Computed values

At the HSE06 level, a (010)-oriented monoclinic Ag₂HgGeSSe₃ surface (Cm, #8) (16.6 Å thick) shows an average nearest-neighbor distance of 2.405 angstrom, a separation of the film's two opposite outermost atomic planes of 16.61 angstrom and a minimum nearest-neighbour distance of 2.238 angstrom.
At the r²SCAN level, the (001) surface of YFeAl4 (Pmma) (13.3 Å film) shows an average nearest-neighbor distance of 2.518 angstrom, a separation of the film's two opposite outermost atomic planes of 11.54 angstrom and a minimum nearest-neighbour distance of 2.296 angstrom.
At the HSE06 level, a (100)-oriented orthorhombic MgCd₂S₂Se surface (Imm2, #44) (10.4 Å thick) shows a surface energy γ of 0.44 J/m².
At the N12 level, the (110) surface of Fe2Ni3Cu (P4/mmm) (7.0 Å film) shows a workfunction of 4.28 eV.
At the rev-vdW-DF2 level, monoclinic ordered ZrI₂Br₀.₅Cl₀.₅ (Pm, #6) shows a volume per atom of 35.3 A^3/atom.
At the WC level, monoclinic TiAg₂Cu₃Al₄ (Cm, #8) shows a mean density of states in a window of roughly ±0.4 eV centred on EF of 0.508 states/eV per atom.
According to HSE06, orthorhombic silver indium diselenide has a heat of formation of -0.56 eV atom⁻¹. Measurements on AgInSe2 (I-42d) find a formation enthalpy of -241.8 kJ/mol, or -0.6265 eV/atom.
At the PBEsol level, tetragonal ScGe₂TaO₈ (I4̄m2, #119) shows an electron effective mass of 1.25 mₑ.